DFT results

According to HISS, tetragonal MgAg2GeSe4(100) [I-4, No. 82] (slab thickness = 5.9 Å) has an ionization energy of 6.41 eV.
According to BEEF-vdW, orthorhombic Ba5Se4Te(100) [Immm, No. 71] (slab thickness = 9.4 Å) has an ionization energy of 4.24 eV.
At the HSE level, the (11-20) surface of KBaSb [P63/mmc] (11.9 Å film) shows an ionization energy of 2.81 eV.
According to HSE12s, the (010) surface of PbSnSSe [P21/m] (8.4 Å film) has an ionization energy of 5.10 eV.
According to r²SCAN, hexagonal americium trichloride(0001) [P63/m, No. 176] (slab thickness = 8.2 Å) has an ionization energy of 6.26 eV.
According to r2SCAN+D3(BJ), a sheet of Sn2PtS6 [C2/m] (1 layer) has an ionization energy of 6.61 eV.
At the r2SCAN+D3(BJ) level, monoclinic GaAl3P2Sb2(010) [Cm, No. 8] (slab thickness = 8.2 Å) shows an ionization energy of 5.42 eV.
At the r2SCAN+SOC level, tetragonal Cs2PbCl2Br2(100) [I4/mmm, No. 139] (slab thickness = 8.4 Å) shows an ionization energy of 5.52 eV.
According to HSE, orthorhombic copper germanium sulphide(100) [Imm2, No. 44] (slab thickness = 9.4 Å) has an ionization energy of 5.81 eV.
At the HSE12 level, a two-dimensional structure of diindium pentatelluride(II) (2-layer) shows an ionization energy of 5.60 eV.
According to GGA-PBEsol, monoclinic Al2Ge2O7(010) [P21/c, No. 14] (slab thickness = 9.6 Å) has an ionization energy of 7.76 eV.
At the vdW-DF3-opt2 level, a two-dimensional structure of orthorhombic cadmium tin oxide (CdSn7O8) [Pmm2, No. 25] (1 ML) (remark: doubtful) shows an ionization energy of 5.46 eV.
At the GGA-PBEsol level, a (100)-oriented surface of orthorhombic francium gallium phosphide (FrGaP) [Immm, No. 71] (slab thickness = 7.7 Å) shows an ionization energy of 2.66 eV.
At the optB88-vdW level, a (010)-oriented surface of monoclinic cadmium mercury zinc sulfide (Cd2Hg2ZnS5) [Cm, No. 8] (slab thickness = 4.1 Å) shows an ionization energy of 5.90 eV.
According to GGA-PBEsol, a (010)-oriented surface of monoclinic strontium scandium bismuth oxide (Sr2ScBiO6) [P21/c, No. 14] (slab thickness = 11.6 Å) has an ionization energy of 5.98 eV.
According to GGA-PBEsol, monoclinic Cu2ZnSiO4(010) [C2/m, No. 12] (slab thickness = 5.6 Å) has an ionization energy of 5.20 eV.